First-principles data

MACE-MPA-0 (machine-learned potential) run on cubic HfAl3 (Pm-3m), at 12 gigapascals (remark: without LO-TO splitting) finished: ω_max(Γ) = 370 cm⁻¹